As measured, RbAuBr3Cl (phase not stated) has a density of 4.7 g/cm³ (pycnometry). r²SCAN+rVV10 gives RbAuBr₃Cl in No. 2 a theoretical density of 4.94 g/cm^3, an energy relative to competing phases of -4 meV atom⁻¹ and an energy of cohesion of 2.67 eV/atom.